Computed values

Experimentally, Co (P63/mmc) has an ordered moment of 1.72 μB (for Co, 0 K, neutron diffraction). Calculations on α-Co in #194 (up-up-down-down spin configuration) with GGA-PBEsol yield a largest local magnetic moment (spin contribution) of 1.356 μ_B and a total energy relative to the calculation initialised with parallel magnetic moments of 114.4 meV per Co atom. With rVV10, we obtain for W2VTe4Se2 in #156 a largest local magnetic moment (spin contribution) of 1.076 μ_B. Calculations on K2NiPbO4 in #10 (ferromagnetic order) with GGA-PBEsol yield a largest local magnetic moment (spin contribution) of 1.547 μ_B. With HSE, we obtain for K2BaMnV2O8 in P-3m1 (-1% biaxial strain in the (11-20) plane) a largest local magnetic moment (spin contribution) of 4.537 μ_B. Calculations on KCrTeO6 in #149 (at 5 gigapascals) with PBEsol0 yield a largest local magnetic moment (spin contribution) of 1.134 μ_B. Calculations on Ba3CaIr2O8 in #164 with HSE yield a largest local magnetic moment (spin contribution) of 0.548 μ_B. Calculations on LiFeI4 in #10 (opposite spins on successive (001) layers) with rev-vdW-DF2 (remark: doubtful: a label or description may not fit the structure that was computed) yield a largest local magnetic moment (spin contribution) of 3.396 μ_B and an energy difference E − E(FM start) of -20.08 meV per Fe atom. With r²SCANh, we obtain for Ag2CoSnS4 in #82 a largest local magnetic moment (spin contribution) of 2.379 μ_B.